Simulation summary

At the optPBE-vdW level, a (100) slab of BaAg$_{2}$Ge$_{2}$ [I4/mmm] (t$_{film}$ = 4.6 Å) shows a N(E) within ~0.2 eV of E$_{F}$ of 0.674 states/eV per atom.
According to HSE06, SrIn8 [I4/mmm] has a N(E) within ~0.2 eV of E$_{F}$ of 0.392 states/eV per atom.
According to PBEsol, Ti$_{2}$Fe [I4/mmm] has a N(E) within ~0.2 eV of E$_{F}$ of 1.156 states/eV per atom and a mean Fermi speed of 2.466 10⁵ m/s.
According to rVV10, a two-dimensional crystal of AgP$_{2}$F$_{12}$ [P$\bar{1}$] (2-layer slab) (remark: doubtful: the average over energy may be far from the value at the Fermi level itself, and can even change the other way) has a N(E) within ~0.2 eV of E$_{F}$ of 0.370 states/eV per atom.
According to PBEsol, BaNi$_{3}$ [R$\bar{3}$m] has a N(E) within ~0.2 eV of E$_{F}$ of 0.997 states/eV per atom and a mean Fermi speed of 2.526 10⁵ m/s.
At the r2SCAN level, a (010) slab of TiCo$_{3}$Al$_{2}$ [Cmmm] (t$_{film}$ = 6.1 Å) shows a N(E) within ~0.2 eV of E$_{F}$ of 0.537 states/eV per atom, a spin polarization around the Fermi energy of -23.92 % and a highest spin magnetic moment among all atomic sites of 0.913 Bohr magnetons.
According to r2SCAN, a (001) slab of Pd$_{2}$AsTe [P2$_{1}$/c] (t$_{film}$ = 8.6 Å) has a N(E) within ~0.2 eV of E$_{F}$ of 0.420 states/eV per atom.
At the r2SCAN level, the (11-20) MgLaSc2Pd4 surface [#166] (11.4 Å thick film) shows a N(E) within ~0.2 eV of E$_{F}$ of 0.682 states/eV per atom.
At the PBEsol level, the (110) surface of ThSb [Pm-3m] (13.5 Å film) shows a N(E) within ~0.2 eV of E$_{F}$ of 0.975 states/eV per atom.
According to AM05, a (010) slab of Ca$_{3}$Pd$_{2}$Sn$_{3}$ [C2/m] (t$_{film}$ = 9.2 Å) has a N(E) within ~0.2 eV of E$_{F}$ of 0.521 states/eV per atom.
At the vdW-DF-cx level, CuInSn [P4$_{2}$/mmc] shows a N(E) within ~0.2 eV of E$_{F}$ of 0.343 states/eV per atom.
According to HISS, a (101) slab of SrGa$_{6}$ [P4/nbm] (t$_{film}$ = 7.2 Å) (remark: doubtful) has a N(E) within ~0.2 eV of E$_{F}$ of 0.311 states/eV per atom.
According to r2SCAN+SOC, Au$_{3}$Cu$_{2}$ [C2/m] has a N(E) within ~0.2 eV of E$_{F}$ of 0.278 states/eV per atom.
According to mBEEF, a (10$\bar{1}$1) slab of ThCd$_{2}$ [P6/mmm] (t$_{film}$ = 10.6 Å) (remark: doubtful) has a N(E) within ~0.2 eV of E$_{F}$ of 0.758 states/eV per atom.
At the HISS level, a (110) slab of V$_{2}$CrMn [Fm$\bar{3}$m] (t$_{film}$ = 8.1 Å) shows a N(E) within ~0.2 eV of E$_{F}$ of 0.565 states/eV per atom.
According to HSE06, a (100) slab of TiRhPtAu [I$\bar{4}$m2] (t$_{film}$ = 11.9 Å) has a N(E) within ~0.2 eV of E$_{F}$ of 0.413 states/eV per atom.
At the PBEsol level, a (100) film of TiFePt2 (about 8 Å thick ({110} on the underlying tetragonal axes), with Ni for the outermost Fe) (remark: doubtful) shows a N(E) within ~0.2 eV of E$_{F}$ of 0.950 states/eV per atom, a spin polarization around the Fermi energy of -37.68 % and a highest spin magnetic moment among all atomic sites of 2.355 Bohr magnetons.
At the r2SCAN level, Ti$_{4}$AuGaC$_{2}$ [P$\bar{6}$m2] shows a N(E) within ~0.2 eV of E$_{F}$ of 0.615 states/eV per atom.
According to HSE06, La3P2S [P-3m1] has a N(E) within ~0.2 eV of E$_{F}$ of 0.251 states/eV per atom.
At the TASK level, a (110) slab of NbMnFeAl [F$\bar{4}$3m] (t$_{film}$ = 8.3 Å) shows a N(E) within ~0.2 eV of E$_{F}$ of 0.572 states/eV per atom, a spin polarization around the Fermi energy of -10.41 % and a highest spin magnetic moment among all atomic sites of 3.682 Bohr magnetons.
According to EV93, a (001) slab of ZrTi$_{2}$Nb$_{6}$ [C2/m] (t$_{film}$ = 14.0 Å) has a N(E) within ~0.2 eV of E$_{F}$ of 1.600 states/eV per atom.
At the HSE06 level, Ca$_{4}$Ag$_{2}$Ga [R$\bar{3}$m] shows a N(E) within ~0.2 eV of E$_{F}$ of 0.465 states/eV per atom.
According to r2SCAN+D3(BJ)-ATM, the (101) surface of Y3AgZn2 [P4/mmm] (13.4 Å film) has a N(E) within ~0.2 eV of E$_{F}$ of 0.831 states/eV per atom.
At the r2SCAN+D3(BJ) level, a (10$\bar{1}$1) slab of Cu$_{2}$SnP$_{2}$ [P$\bar{3}$m1] (t$_{film}$ = 5.9 Å) shows a N(E) within ~0.2 eV of E$_{F}$ of 0.509 states/eV per atom.